Calculated properties

ZnCaAsI (space group Pmm2) was studied in MACE-MPA-0 (machine-learned potential), where its minimum optical phonon frequency ω_min at the Γ point (imaginary modes negative) equals 15.42 1/cm. Al3La3N2O6 (space group Cm) was studied in MACE-MPA-0 (machine-learned potential), where its minimum optical phonon frequency ω_min at the Γ point (imaginary modes negative) equals -92.04 1/cm. Within PET-MAD-S 1.6 (machine-learned potential), Li2AgSn (space group Fm-3m) is found to have a minimum optical phonon frequency ω_min at the Γ point (imaginary modes negative) of 74.85 1/cm. BiTh2PTe2 (space group P-4m2) was studied in SevenNet-0 (machine-learned potential), where its minimum optical phonon frequency ω_min at the Γ point (imaginary modes negative) equals 30.34 1/cm. Within DFT-LDA, the barium calcium hafnium oxide BaCaHf2O6 (space group I4mm) is found to have a minimum optical phonon frequency ω_min at the Γ point (imaginary modes negative) of -140.7 1/cm. Within LDA+U, cuprite Cu2O (+1.5% uniaxial strain along [001], other dimensions held) is found to have a minimum optical phonon frequency ω_min at the Γ point (imaginary modes negative) of 58.05 1/cm. the barium strontium titanium oxide Ba2SrTi3O9 (space group Pmm2) (+1% uniaxial strain along [010]) was studied in DFT (PBE), where its minimum optical phonon frequency ω_min at the Γ point (imaginary modes negative) equals -169.2 1/cm. Within MACE-MPA-0+D3(BJ) (machine-learned potential), HfZrCl8 (space group P2) is found to have a minimum optical phonon frequency ω_min at the Γ point (imaginary modes negative) of 39.36 1/cm. Within PET-MAD-S 1.6 (machine-learned potential), Ir2N (space group P63/mmc) is found to have a minimum optical phonon frequency ω_min at the Γ point (imaginary modes negative) of -52.81 1/cm. Within DFT (PBE), SrMgCuBi2 (space group P3m1) is found to have a minimum optical phonon frequency ω_min at the Γ point (imaginary modes negative) of 42.27 1/cm. Within SevenNet-l3i5 (machine-learned potential), ordered Ge0.875Sn0.125 (space group P3m1) (-3% biaxial strain in the (0001) plane) is found to have a minimum optical phonon frequency ω_min at the Γ point (imaginary modes negative) of 34.95 1/cm. Within DFT (PBEsol), NaHF2 (space group R-3m) (-3.6% uniaxial strain along [0001], other dimensions held) is found to have a minimum optical phonon frequency ω_min at the Γ point (imaginary modes negative) of 165.0 1/cm and an average ε_∞ of 1.737. Within DFT (PBEsol), the tin hafnium oxide SnHfO3 (space group Pm-3m) is found to have a minimum optical phonon frequency ω_min at the Γ point (imaginary modes negative) of -172.6 1/cm. Within DFT-LDA, half-Heusler FeTaSb is found to have a minimum optical phonon frequency ω_min at the Γ point (imaginary modes negative) of 189.5 1/cm. Within PET-OMAD-S (machine-learned potential), the magnesium palladium oxide Mg2Pd3O8 (space group P63mc) (on the lattice of Mg2Ni3O8) is found to have a minimum optical phonon frequency ω_min at the Γ point (imaginary modes negative) of 81.04 1/cm. Within PET-OMat-S (machine-learned potential), InGaAlAs3 (space group P3m1) is found to have a minimum optical phonon frequency ω_min at the Γ point (imaginary modes negative) of 44.07 1/cm.